GeMoO₄ (space group I4₁md)
functional: DFT-HSE06
sizes of the largest moments within atomic spheres (Mo): 1.09 μB

Cs₂MoCl₆ (cesium hexachloromolybdate(IV)) (space group Fm3̄m)
functional: DFT-HSE06
sizes of the largest moments within atomic spheres (Mo): 1.40 μB